Computed values

With LAK, we obtain for YAu2Si2 (I4/mmm) (remark: not checked against measurements) a ballistic conductance per area (across the (001) plane) of 0.421 ×10¹⁵ S/m², a ballistic conductance per area (across the (100) plane) of 0.414 ×10¹⁵ S/m², a ballistic conductance per area (across the (110) plane) of 0.406 ×10¹⁵ S/m², a ballistic conductance per area (across the (101) plane) of 0.424 ×10¹⁵ S/m², a ballistic conductance per area (across the (111) plane) of 0.412 ×10¹⁵ S/m² and a ballistic conductance per area (mean over all planes) of 0.425 ×10¹⁵ S/m².

With rev-vdW-DF2, we obtain for SiF(CH3)2(ads) on Mo(110) a net Bader charge on the adsorbate of -0.40 e, a work function change on adsorption (one adsorbate per 1.12 nm²) of -0.46 eV and a highest harmonic wavenumber of the adsorbate of 3034 cm-1.

Calculations on the aqueous conversion of [Ce(C5H7O2)(H2O)7]²⁺ (tricapped trigonal prismatic, doublet, ligand bound by 2 carbonyl O) to [Ce(C5H7O2)(H2O)6]²⁺ (square antiprismatic, doublet, ligand bound by 2 carbonyl O) (balanced by liquid water; ligand, in any protonation state: acetylacetonate) with r²SCAN-D4/SMD//B3LYP-D4 with no outer waters (remark: not checked against measurements; Ce's f orbital was held fixed, which can move it by several kJ/mol) yield a standard Gibbs energy change at 25 °C of 7.0 kJ/mol.

With LDA, we obtain for polar orthorhombic (Pca21) Hf0.5Zr0.5O2 with La on 6.25% of the cation sites and compensating vacancies on 1.56% of the O sites (stress-free, one quasi-random Hf15Zr15La2O63 cell, single domain, axis 1 the long one and 3 along the polarization as counted from fluorite) (remark: not checked against measurements) a piezoelectric constant d33 of -3.4 pm/V, a piezoelectric constant d31 of -0.8 pm/V, a piezoelectric constant d32 of -2.8 pm/V, a piezoelectric constant d15 of -2.1 pm/V, a piezoelectric constant d24 of 8.1 pm/V and a piezoelectric constant d33,f of a clamped film (along c) of -4.71 pm/V.